1. MoF6* → MoF5* + F* on Mo(321) precovered with 10.8 F/nm², 1.11 nm² cell: harmonic transition-state theory on rev-vdW-DF2 (remark: this method missed its lab check on clean surfaces' barriers; it may split as it lands; may be too fast, as any rise to the separated fragments isn't counted) log10(k_f/s⁻¹) at 200 °C 9.9, log10(k_f/s⁻¹) at 300 °C 10.3, log10(k_f/s⁻¹) at 400 °C 10.6
2. reaction Rh(acac)(cod)* + O* → Rh(cyclo[CCH2CH2CHCHCH2CH2CH])(acac)* + OH* on Rh(100), acac: acetylacetonate, cod: 1,5-cyclooctadiene: harmonic transition-state theory on r²SCAN+rVV10//rev-vdW-DF2 (remark: the same calculation in rev-vdW-DF2 missed its lab check on barriers) log10 of the forward reaction rate per site in s⁻¹ at unit coverages and 200 °C 7.7, log10 of the forward reaction rate per site in s⁻¹ at unit coverages and 300 °C 8.5, log10 of the forward reaction rate per site in s⁻¹ at unit coverages and 400 °C 9.1, log10 of the site-normalized backward rate constant in s⁻¹ at unit coverages, 300 °C 2.2